We ran rev-vdW-DF2 on the reaction Al(C2H5)3Cl* + Ti(N(CH3)2)2Cl* → Ti(N(CH3)2)2(C2H5)Cl* + Al(C2H5)2Cl* on Al-terminated γ-TiAl(110) (remark: DFT didn't follow the whole path) and found that its transition-state Al–C bond length for the bond being broken is 2.20 Å, its C–Ti distance in the transition state, forming bond is 3.98 Å, its modulus of the imaginary harmonic frequency of the transition structure on a rigid slab is 334 cm^-1, its Q_ads^TS (Bader, net) is -1.31 e and its zero-point energy contribution to the forward activation barrier is -0.02 eV.
When Al(CH3)2ClI(ads) → Al(CH3)ClI(ads) + CH3(ads) on Al3Ti(110) with Al termination is calculated with rev-vdW-DF2 (remark: further bonds break past the saddle), the transition-state Al–C bond length for the bond being broken is 3.85 Å, the modulus of the imaginary harmonic frequency of the transition structure on a rigid slab is 81 cm^-1, the Q_ads^TS (Bader, net) is -0.77 e and the zero-point energy contribution to the forward activation barrier is -0.02 eV.
When Al(CH3CH(CH2)CH3)_ads + H_ads → Al_ads + CH3CH(CH3)CH3_ads on an Al3Sc(111) slab with a mixed Al/Sc top layer is calculated with rev-vdW-DF2, the transition-state Al–C bond length for the bond being broken is 2.23 Å, the C–H distance in the transition state, forming bond is 1.54 Å, the modulus of the imaginary harmonic frequency of the transition structure on a rigid slab is 1368 cm^-1 and the zero-point energy contribution to the forward activation barrier is -0.04 eV.
We ran rev-vdW-DF2 on the reaction Al(C2H5)F2* → AlF2* + C2H5* on Al/Rh-terminated RhAl(110) and found that its transition-state Al–C bond length for the bond being broken is 2.41 Å, its modulus of the imaginary harmonic frequency of the transition structure on a rigid slab is 56 cm^-1, its Q_ads^TS (Bader, net) is -0.30 e and its zero-point energy contribution to the forward activation barrier is -0.06 eV.
When the surface reaction Al(CH2CHCH2)(CH3)2_ads → Al(CH2CHCH2)(CH3)_ads + CH3_ads at the Al/Co-terminated (110) surface of CoAl is calculated with rev-vdW-DF2 (remark: the path may not begin at the reactant's pose), the transition-state Al–C bond length for the bond being broken is 2.36 Å, the modulus of the imaginary harmonic frequency of the transition structure on a rigid slab is 166 cm^-1, the Q_ads^TS (Bader, net) is -0.24 e and the zero-point energy contribution to the forward activation barrier is -0.03 eV.
We ran rev-vdW-DF2 on the reaction Al(C2H5)(hfac)* → Al(hfac)* + C2H5* on Al-terminated θ-CuAl2(001) (hfac: hexafluoroacetylacetonate) and found that its transition-state Al–C bond length for the bond being broken is 2.96 Å, its modulus of the imaginary harmonic frequency of the transition structure on a rigid slab is 19 cm^-1, its Q_ads^TS (Bader, net) is -2.18 e and its zero-point energy contribution to the forward activation barrier is -0.05 eV.
We ran rev-vdW-DF2 on the reaction AlH(CH3)2* → AlH(CH3)* + CH3* on Al/Ni-terminated NiAl(110) precovered with 12.8 Al per nm² (0.94 nm² cell) (remark: the surface itself rearranges) and found that its transition-state Al–C bond length for the bond being broken is 2.86 Å, its modulus of the imaginary harmonic frequency of the transition structure on a rigid slab is 70 cm^-1, its Q_ads^TS (Bader, net) is -1.15 e and its zero-point energy contribution to the forward activation barrier is -0.03 eV.
When the reaction AlCpCl* → AlCl* + (Cp)* on Al-terminated Al3Ta(110) is calculated with rev-vdW-DF2, the transition-state Al–C bond length for the bond being broken is 2.59 Å, the modulus of the imaginary harmonic frequency of the transition structure on a rigid slab is 88 cm^-1, the Q_ads^TS (Bader, net) is -0.64 e and the zero-point energy contribution to the forward activation barrier is -0.03 eV.
We ran rev-vdW-DF2 on surface decomposition of Al(CH2CHCH2)* to Al* + CH2CHCH2* on the mixed Al/Ir termination of IrAl(110) and found that its transition-state Al–C bond length for the bond being broken is 2.99 Å, its modulus of the imaginary harmonic frequency of the transition structure on a rigid slab is 121 cm^-1, its Q_ads^TS (Bader, net) is 0.43 e and its zero-point energy contribution to the forward activation barrier is -0.04 eV.